{"formula": "amorphous-phase InGaZnO4", "case": "O atom (bonded to 1 In, 1 Ga and 2 Zn at 1.83 to 2.61 Å), quenched structure 7, no defects", "xc": "HSE06 on r2SCAN geometries", "remark": "such values missed their lab check; a learned potential made the glass", "¹⁷O quadrupolar coupling constant C_Q [MHz]": -3.81}